Calculated properties

Crystal; Symmetry; Case; Method; Remark; Result
aqueous cleavage of the Si-N bond of Si(OH)F2-NHSiH3 (a cluster model of silicon nitride) by the HO2⁻ anion with its O-O bond intact; -; plus 3 explicit H2O, etchant conc. 1 M, proceeding associatively; ωB97M-V/C-PCM//B3LYP-D4; this method missed its lab check; ΔG of the product complex vs. separated reactants (25 °C) -61.3 kJ/mol
reconstructed a-Al2O3 surface with F; -; one impact of a neutral 25 eV Ar atom, normally incident, offset 0.1 Å from the centre of the widest interatomic gap at the top, straight-line path 0.39 Å from the Al 1.4 Å below the top and 1.55 Å from the O 0.9 Å below the top, T_s = 0 K, at maximum projectile force; PBEsol on r2SCAN geometries; "not checked against measurements; one trajectory, not a mean; a learned potential made the glass"; potential energy V (zero for the slab at rest with the projectile far away) 13.01 eV
amorphous In-Ga-Zn oxide (In:Ga:Zn = 5:1:6); -; "Ga atom (bonded to 4 O; 3.86 Å from the defect) at interstitial H (charge +1; as a hydroxyl; nearest metals Zn at 2.4 Å, Ga at 2.5 Å, In at 2.7 Å, In at 2.7 Å and In at 3.0 Å)"; HSE06 on r2SCAN geometries; "such values missed their lab check; a learned potential made the glass; includes a lasting rearrangement of the glass"; nuclear quadrupole coupling constant C_Q of ⁷¹Ga 20.9 MHz
single Mg adatom on clean Ge(100)-p(2×2) with buckled dimers; -; before reaction with the surface; rev-vdW-DF2; the same calculation in r2SCAN+rVV10 missed its lab check; E_bind vs. free atom (> 0 if bound) 1.51 eV
hexagonal AlNTi2; No. 194; diffusion of interstitial lithium; DFT (r2SCAN); a structure wasn't relaxed in its final electronic state; "local magnetic moment on Li in the transition state 0 Bohr magnetons; relaxation volume at the saddle point 10.3 Å³; closest Li-Al contact in the saddle-point configuration 2.11 Å; closest Li-Ti contact in the saddle-point configuration 2.51 Å"
pre-abstraction complex for Nb(CH3)3Cl2 + CH3 → Nb(CH3)3Cl + CH3Cl (gas phase); -; 2S+1 = 2; PW6B95-D3(BJ)//ωB97X-D3(BJ); not checked against measurements; H − H(separated reactants) at 298 K -2.3 kJ/mol
wurtzite AlN; P63mc; Be on Al's site next to Zn on Al's site, charge -1, spin 1/2, about Cs symmetry, nucleus: N with 3 Al at 1.85 to 1.88 Å and 1 Zn at 1.98 Å, 3.36 Å from the atom with the most spin, mean of 2 alike; hybrid DFT (HSE06); -; "principal component of A(¹⁴N) with the smallest absolute value -0.23 MHz; principal component of A(¹⁴N) with the second-largest magnitude -0.26 MHz; largest-magnitude principal component of the nitrogen-14 hyperfine interaction 6.22 MHz; core spin-polarisation contribution to the ¹⁴N Fermi contact term -2.04 MHz"
(001)-oriented anatase TiO2 after surface hydroxylation (4.7 × 10¹⁴ terminal OH groups/cm²); -; "C atom (bonded to 2 H and 2 C; one of 2 alike) of intact adsorbed butanal, adsorbed at a surface density of 0.78 × 10¹⁴ per cm²"; PBEsol ΔSCF on r2SCAN+rVV10 geometries; "not checked against measurements; the real surface's full reconstruction is left out; at best metastable, as a reacted form is lower; a bond of the surface opens"; core-level C 1s binding-energy shift (relative to C bonded to 2 H and 2 C in gaseous butanal, a mean over 2 such atoms) -0.49 eV
isolated Pt adatom on a 1T-PtSe2 monolayer; -; -; HSE06//r2SCAN+rVV10; the same calculation in r2SCAN+rVV10 missed its lab check on barriers; E_a for hopping along the fast-diffusion direction 0.094 eV
monoclinic O2Zr; -; complex of lanthanum replacing zirconium and titanium replacing zirconium, charge -2, spin 1/2, about C1 symmetry, nucleus: O with 2 Zr at 2.03 to 2.06 Å and 1 Ti at 2.10 Å, 2.1 Å from the atom with the most spin; r2SCAN on HSE06 geometries; -; "electric quadrupole interaction constant eQV_zz/h of O-17 -0.39 MHz; Voronoi atomic spin population ρ 0.011 electrons"
HfZrO4; Pc; N on O's site next to N on O's site, polar orthorhombic phase, Hf and Zr in alternate (001) planes, charge +3, spin 1/2, on the O site with 2 Hf and 1 Zr at a mean 2.11 Å and the O site with 2 Hf and 2 Zr at a mean 2.19 Å, about C1 symmetry, nucleus: N with 1 N at 1.17 Å, 1 Hf at 2.21 Å and 1 Zr at 2.26 Å, part of the defect, 1.17 Å from the atom with the most spin; hybrid DFT (HSE06); -; local p-channel spin population (PAW-sphere projection) 0.189 electrons
SeZn; -; complex of lithium replacing zinc and a zinc vacancy defect, charge -1, Cs symmetry, atom: the defect's Li, with 3 Se as neighbours; DFT (r2SCAN); -; "largest eigenvalue of the on-site force-constant matrix (all other atoms held fixed) 4.25 eV/Å²; on-site force constant along the intermediate principal axis (all other atoms fixed) 3.20 eV/Å²; on-site IFC (softest axis, other atoms fixed) 1.01 eV/Å²"
[Ag(C2H3O2)(OH)]⁻(aq); -; "linear, singlet, ligand bound by 1 carboxyl O; ligand, in any protonation state: acetate"; B3LYP-D4/C-PCM with 12 explicit outer waters; -; "mean Ag–O_carboxyl distance 2.125 Å; d_avg(Ag–OH) 2.112 Å; no. of H-bonds donated to outer H₂O 0.00; hydrogen-bond number N_HB (donor: outer waters, acceptor: solute) 6"
thermal ALD of CuAl2 on Al/Cu-terminated θ-CuAl2(101) from Cu(hfac)(cod), then Al(N(CH3)2)3, then H2; -; doses: 10 Pa for 2 s then 100 Pa for 10 s then 100 Pa for 10 s, with 5 s purges, cod: 1,5-cyclooctadiene, hfac: hexafluoroacetylacetonate; a mean-field microkinetic model on rev-vdW-DF2 (worse than guessing on published processes); "this model missed its lab check; the precursor already loosens a ligand as it lands; the model has no sink for the precursor's carbon, so any that stays limits growth; saturation is unsure, as dense layers rebuild the surface; no growth of CuAl2, with solid Al2O3 favoured; that may be false, as this functional puts deposition too far uphill; the co-reactant alone keeps depositing its own metal"; "net growth per cycle of aluminum at a deposition temperature of 400 °C 0.0080 atoms/nm²; net growth per cycle of copper at a deposition temperature of 400 °C 0.00 atoms/nm²"
SiO2 on Si(001) under 1.5% biaxial compression; -; "O atom (bonded to 2 Si at 1.63 to 1.72 Å with an angle of 135°; 2.9 Å from the defect's centre; 0.5 Å into the Si from the interface) at a Si vacancy (charge -2; 2.1 Å into the Si from the interface) in a stack"; HSE06 ΔSCF; "atoms' shifts narrowly missed their lab check; one small model of the interface"; O 1s chemical shift relative to the same atom in the absence of the defect -1.47 eV
hydroxyl-covered monoclinic HfO2(-111) with OH densities of 2.3 nm⁻² (terminal) and 2.3 nm⁻² (bridging); -; "surface Hf atom (bonded to 6 O, and to O of the adsorbate; 1.8 Å below the adsorbate-free surface's top heavy atom) beside the adsorbed product of the step O-H* + O-Ti(OiPr)3* → (O)2Ti(OiPr)2* + iPrOH (earlier: Ti(OiPr)4 binds at O-H and loses OiPr as iPrOH), adsorbed at a surface density of 0.76 × 10¹⁴ per cm²"; HSE06 ΔSCF on r2SCAN+rVV10 geometries; "its lab check passed, but had no case like this; its calibration, in a metal, may not carry over; the product may have lower forms; less sure for a transition metal in a compound"; Hf 4f7/2 BE (vs. E_vac of the adsorbate-free surface, one-point calibration to experiment) 21.41 eV
Be-Zr co-doped h-BN-like AlN (16.7% Be, 16.7% Zr of cation sites), constrained to be planar; -; no applied stress, one SQS realization with cell contents Al32Be8Zr8N48; HSE06 on r2SCAN+rVV10 geometries; not checked against measurements; ΔE vs. wurtzite (B4) 163.0 meV per formula unit
amorphous oxide with a metal composition of In:Ga:Zn = 5:1:3; -; "Zn atom (neighbours O at 1.96, 1.96 and 1.98 Å; H at 1.62 Å; nearest metal Zn at 2.69 Å; 1.62 Å from the defect) at an O vacancy holding one H (charge +1; as H on metal; the missing O was bonded to 3 In and 1 Zn; nearest metals Zn at 1.9 Å, In at 2.1 Å, In at 2.2 Å, In at 2.8 Å and Zn at 3.0 Å)"; HSE06 on r2SCAN geometries; "such values missed their lab check; a learned potential made the glass; the sign means little, as η is near 1"; "nuclear quadrupole coupling constant C_Q of ⁶⁷Zn 12.5 MHz; EFG asymmetry parameter η 0.96"
near-interface V_Al, Si3N4 on the polar faces of Al0.25Ga0.75N; -; depth 5.8 Å into Al0.25Ga0.75N from interface 1 (metal-face Al0.25Ga0.75N(0001)/Si3N4 interface), bonded to 4 N; hybrid DFT (HSE06); "one site in one model; a metastable level; this method missed its lab check"; (0/-2) charge transition level above the VBM of Al0.25Ga0.75N 1.61 eV
AsGa; -; complex of sulfur replacing arsenic and silicon replacing gallium, charge 0, C3v symmetry, atom: the defect's S, with 3 Ga as neighbours; DFT (r2SCAN); -; "largest eigenvalue of the on-site force-constant matrix (all other atoms held fixed) 10.5 eV/Å²; on-site force constant along the intermediate principal axis (all other atoms fixed) 10.5 eV/Å²; on-site IFC (softest axis, other atoms fixed) 1.96 eV/Å²"
(001)-oriented polar orthorhombic HfO2 (space group Pca2_1) between short-circuited (110)-oriented molybdenum electrodes; -; 8 cation planes thick, bcc Mo strained to fit the film, abrupt single-domain model, polarization counted from cubic fluorite, with 1 O added for each outermost cation at its top interface, polarized toward the top interface, planes counted from the interface that the polarization points away from; r2SCAN+rVV10; not checked against measurements; "electronic density of states D(E_F) in cation layer 1 0.099 per eV per cation; electronic density of states D(E_F) in cation layer 2 0.0046 per eV per cation; electronic density of states D(E_F) in cation layer 3 0.00028 per eV per cation; electronic density of states D(E_F) in cation layer 4 2e-05 per eV per cation; electronic density of states D(E_F) in cation layer 5 1.5e-05 per eV per cation; electronic density of states D(E_F) in cation layer 6 0.00023 per eV per cation"
the reaction SiH4* → SiH3* + H* on Si-terminated CoSi2(111) precovered with 1.3 iPr-amd per nm²; -; 1.49 nm² cell, iPr-amd: N,N'-diisopropylacetamidinate; harmonic transition-state theory on RPBE//rev-vdW-DF2; the reactant is unbound in this method, so this means little; "decadic logarithm of the forward rate coefficient in s⁻¹ at 200 °C -1.9; decadic logarithm of the forward rate coefficient in s⁻¹ at 300 °C 0.4; decadic logarithm of the forward rate coefficient in s⁻¹ at 400 °C 2.1"
Hf; P63/mmc; Si migration by the interstitial mechanism; PBEsol on r2SCAN geometries; the same calculation in r2SCAN missed its lab check; maximum saddle-point energy along the path, referenced to the guest atom on a substitutional site 2.52 eV
slab of hexagonal wurtzite Al0.67Sc0.33N(0001) in contact on both sides with the (0001) surface of short-circuited ruthenium electrodes; -; 8 cation planes thick, ordered alloy with zigzag chains of the rarer cation, hcp Ru strained to fit the film, abrupt single-domain model, with 2/3 N added for each outermost cation at its top interface, polarized toward the top interface; RPBE on r2SCAN+rVV10 geometries; not checked against measurements; change in electron barrier height at the top interface relative to the stoichiometric interface 0.33 eV
perovskite SrTiO3 with 2 Na for Sr and 2 Ta for Ti in 8 formula units; -; one quasi-random cell, stress-free, space group Cm, pseudocubic axes a ≤ b ≤ c, single domain at 0 K and fixed strain; r2SCAN+rVV10 with PBEsol's Born charges and ε∞; "this method missed its lab check; the field probably drives it into or near another form; the cell is polar, so this may be a frozen ferroelectric's response; omits the quantum motion that keeps real SrTiO3 non-polar"; "large-signal permittivity along c over ±1 MV/cm 187; induced dipole moment per unit volume at 1 MV/cm along +c or −c, whichever is dielectrically stiffer 7.37 μC/cm²; charged energy density at 1 MV/cm along c, in the less polarisable sense 3.42 J/cm³"
amorphous InGaO_x (In/Ga = 1/5); -; "O atom (of a hydroxyl; neighbours Ga at 1.99 Å (which has 5 O), Ga at 2.18 Å (6 O), In at 2.25 Å (6 O); H at 0.967 Å; 0.97 Å from the defect) at interstitial H (charge -1; as a hydroxyl; nearest metals Ga at 2.4 Å, Ga at 2.7 Å, In at 2.7 Å, Ga at 2.8 Å and In at 3.2 Å)"; DFT (r2SCAN); "such values missed their lab check; a learned potential made the glass; it may ionize in a larger cell; metals trap two of the electrons, and in HSE06 such forms are almost never as stable as charge +1"; "C_Q(¹⁷O) -6.72 MHz; EFG asymmetry parameter η 0.44"
the reaction CH3CH2OH* → CH2CH2OH* + H* on Mo(110) precovered with 2.3 (Cp) per nm²; -; 1.75 nm² cell; harmonic transition-state theory on RPBE//rev-vdW-DF2; the reactant is unbound in this method, so this means little; "decadic logarithm of the forward rate coefficient in s⁻¹ at 200 °C 2.8; decadic logarithm of the forward rate coefficient in s⁻¹ at 300 °C 4.5; decadic logarithm of the forward rate coefficient in s⁻¹ at 400 °C 5.6"
amorphous In-Ga oxide (In:Ga = 3:1); -; In atom (bonded to 6 O at 2.07 to 2.53 Å), defect-free, quenched sample 6; DFT (r2SCAN); "such values missed their lab check, which had only other elements; a learned potential made the glass; the sign means little, as η is near 1"; "C_Q (e²qQ/h) of ¹¹⁵In -175 MHz; EFG asymmetry parameter η 0.97"
silanol-terminated SiO2 (α-cristobalite, (101) face) with 4.9 single ≡Si–OH sites per nm²; -; "S atom (in ClHSSb; bonded to H and Sb; accepting an H bond from O) of the adsorbed product of the step O-SbCl2* + H2S → O-SbCl(SH)* + HCl (earlier: SbCl3 binds at O-H and loses Cl as HCl), adsorbed at a surface density of 0.61 × 10¹⁴ per cm²"; r2SCAN ΔSCF on r2SCAN+rVV10 geometries; "not checked against measurements; the product may have lower forms"; initial-state part of BE(S 2p3/2) − BE(2p3/2 of S bonded to 2 H in H2S gas) 0.39 eV
cubic AlRu; No. 221; adsorbed H* on the (110) facet, H adsorbed in the middle of the terrace on unreconstructed vicinal (5 4 -1), binding to 1 terrace Ru, 10.9 Å wide terraces, one H every 10.3 Å along the [1-11] step direction; DFT (PBEsol); "not checked against measurements; on a coarse k-mesh; may be a saddle"; energy relative to the most stable mid-terrace site 0.47 eV
the reaction Ni(iPr-dad)2* → Ni(iPr-dad)* + iPr-dad* on Al/Ni-terminated NiAl(110) precovered with 1.8 CH3CH(CH2)CH3 per nm²; -; 1.64 nm² cell, iPr-dad: 1,4-diisopropyl-1,4-diazabutadiene; optB88-vdW//rev-vdW-DF2; "the same calculation in rev-vdW-DF2 missed its lab check on clean surfaces' barriers; any barrier to entering the layer is left out; DFT didn't follow the whole path"; transition-state energy referenced to the vapour-phase reactant -0.73 eV
SiOₓ (amorphous, x = 1.5, cell formula Si44O66); -; one NH3 molecule, at one cell's bottleneck, in a ring of 7 Si and 5 O atoms, centred 1.57 Å from the nearest atom of the undisturbed glass, closest contact H to O 1.80 Å, at the transition state; r2SCAN+rVV10; "the glass is a bond-switching model; for the intact gas, which may also react with the glass; a lower path may be missing"; "sum of the net Bader charges of the molecule's atoms 0.02 e; longest intramolecular bond length 1.024 Å; maximum host-atom displacement 0.95 Å; glass strain energy 2.17 eV"